crystal & symmetry & system & observed & theory & result \\
\hline
monoclinic PbSi$_{4}$C$_{3}$Ge$_{2}$ & Cm & - & - & DFT-r2SCAN & lowest optical phonon at the zone centre (negative if imaginary) 79.83 cm⁻¹ \\
orthorhombic SnGe$_{5}$Si$_{2}$ & Cmm2 & - & - & DFT-PBEsol & lowest optical phonon at the zone centre (negative if imaginary) 61.88 cm⁻¹ \\
SrCaZnAs2 & Cmc21 & +1.6% biaxial strain in the (100) plane, other dimensions held & - & PET-OMAD-S (machine-learned potential) & lowest optical phonon at the zone centre (negative if imaginary) 75.81 cm⁻¹ \\
tetragonal Hf$_{2}$MoPd & P4/mmm & - & - & MACE-MPA-0 (machine-learned potential) & lowest optical phonon at the zone centre (negative if imaginary) 73.58 cm⁻¹ \\
rhombohedral Y$_{2}$TeH$_{4}$ & R$\bar{3}$m & - & - & MACE-MPA-0 (machine-learned potential) & lowest optical phonon at the zone centre (negative if imaginary) 97.64 cm⁻¹ \\
orthorhombic NbVPd$_{8}$ & Cmmm & - & - & DFT-PBEsol & lowest optical phonon at the zone centre (negative if imaginary) 88.39 cm⁻¹ \\
TiRhNiAl & F-43m & - & - & MACE-MPA-0 (machine-learned potential) & lowest optical phonon at the zone centre (negative if imaginary) 139.8 cm⁻¹ \\
orthorhombic V$_{6}$AlSn & Amm2 & - & - & PET-OMat-S (machine-learned potential) & lowest optical phonon at the zone centre (negative if imaginary) 74.57 cm⁻¹ \\
PdAg3 & I4/mmm & - & - & DFT-HSE06 & lowest optical phonon at the zone centre (negative if imaginary) 114.6 cm⁻¹ \\
tetragonal Cs$_{2}$GaCl$_{5}$ & I4mm & - & - & DFT-PBEsol & lowest optical phonon at the zone centre (negative if imaginary) 35.94 cm⁻¹; mean electronic relative permittivity 2.689; long-wavelength refractive index (mean over directions) 1.640; birefringence (extraordinary less ordinary index) -0.040 \\
BeZn4S3Te2 & R3m & - & - & DFT-r2SCAN & lowest optical phonon at the zone centre (negative if imaginary) 35.46 cm⁻¹ \\
tetragonal LaZnSi & I$\bar{4}$m2 & - & - & MACE-MPA-0 (machine-learned potential) & lowest optical phonon at the zone centre (negative if imaginary) 93.70 cm⁻¹ \\
orthorhombic BeHg$_{3}$S$_{2}$Se$_{2}$ & Fmm2 & (001)-plane biaxial strain: -2% & - & DFT-PBEsol & lowest optical phonon at the zone centre (negative if imaginary) 21.72 cm⁻¹ \\
tetragonal Nb$_{4}$Ru & I4/m & - & - & DFT-r2SCAN & lowest optical phonon at the zone centre (negative if imaginary) 136.5 cm⁻¹ \\
BaSi2 & P6/mmm & -3% biaxial strain in the (11-20) plane & - & DFT-PBEsol & lowest optical phonon at the zone centre (negative if imaginary) 48.28 cm⁻¹ \\
orthorhombic Pb$_{4}$GeSn$_{3}$ & Cmm2 & - & - & DFT-HSE06 & lowest optical phonon at the zone centre (negative if imaginary) 16.37 cm⁻¹ \\
2H-GaP & - & at 2 GPa & GaP (F-43m) at ambient pressure: refractive index 3.2 (optical region); GaP (zincblende, F-43m) at ambient pressure: electronic permittivity 9.11 (300 K, derived from refractive index data) & DFT-r2SCAN & lowest optical phonon at the zone centre (negative if imaginary) 79.85 cm⁻¹; mean electronic relative permittivity 9.107; long-wavelength refractive index (mean over directions) 3.018 \\
RbKAg2Se2 & P4mm & - & - & DFT-r2SCAN & lowest optical phonon at the zone centre (negative if imaginary) 36.49 cm⁻¹ \\
Sr2NiO3 & Immm & - & - & DFT-PBEsol & lowest optical phonon at the zone centre (negative if imaginary) 124.2 cm⁻¹ \\
tetragonal La$_{2}$Mn$_{2}$O$_{3}$Te$_{2}$ & I4/mmm & (100)-plane biaxial strain: -2.4% & - & MACE-MPA-0 (machine-learned potential) & lowest optical phonon at the zone centre (negative if imaginary) 75.13 cm⁻¹ \\
tetragonal GaGe$_{2}$Sb & I$\bar{4}$2d & at 6 GPa & - & MACE-MPA-0 (machine-learned potential) & lowest optical phonon at the zone centre (negative if imaginary) 30.80 cm⁻¹ \\
tetragonal Fe$_{2}$RuAl$_{3}$ & P4/mmm & - & - & SevenNet-l3i5 (machine-learned potential) & lowest optical phonon at the zone centre (negative if imaginary) 120.6 cm⁻¹ \\
tetragonal SrNiGeN & P4/nmm & - & - & DFT-PBEsol & lowest optical phonon at the zone centre (negative if imaginary) 94.64 cm⁻¹; resistivity from phonons at 300 K (in the basal plane) 33.02 μΩ cm; resistivity from phonons at 300 K (along c) 70.69 μΩ cm; electron-phonon coupling constant λ 0.316; electrons' mean free path at 300 K 6.913 nm \\
hexagonal Sc$_{2}$GeSe & P6$_{3}$/mmc & - & - & DFT-HSE06 & lowest optical phonon at the zone centre (negative if imaginary) 74.59 cm⁻¹ \\
orthorhombic Ba$_{2}$Zn$_{2}$Al & Immm & - & - & DFT-r2SCAN & lowest optical phonon at the zone centre (negative if imaginary) 52.05 cm⁻¹ \\
orthorhombic Ti$_{3}$Co & Immm & +3% [100]/[001] shear strain & - & CHGNet 0.3.0 (machine-learned potential) & lowest optical phonon at the zone centre (negative if imaginary) -48.24 cm⁻¹ \\
CV2 & P-3m1 & +2% uniaxial strain along [0001] & - & GFN1-xTB (tight binding) & lowest optical phonon at the zone centre (negative if imaginary) 146.3 cm⁻¹ \\
tetragonal AgInGeSe$_{4}$ & I$\bar{4}$ & under uniaxial strain of +1.5% in the [001] direction, other dimensions fixed & - & DFT-r2SCAN & lowest optical phonon at the zone centre (negative if imaginary) 45.80 cm⁻¹ \\
MgYNS & P4/mmm & - & - & PET-OMat-S+D3(BJ) (machine-learned potential) & lowest optical phonon at the zone centre (negative if imaginary) -241.4 cm⁻¹ \\
orthorhombic TaAu$_{5}$ & Cmmm & - & - & DFT-PBEsol & lowest optical phonon at the zone centre (negative if imaginary) 57.18 cm⁻¹ \\
hexagonal Ru$_{2}$Co & P6$_{3}$/mmc & - & - & SevenNet-l3i5 (machine-learned potential) & lowest optical phonon at the zone centre (negative if imaginary) -39.69 cm⁻¹ \\
rhombohedral La$_{2}$ZnAl$_{3}$ & R$\bar{3}$m & cell parameters taken from Sc$_{2}$ZnAl$_{3}$ & - & PET-MAD-S 1.6 (machine-learned potential) & lowest optical phonon at the zone centre (negative if imaginary) 128.9 cm⁻¹ \\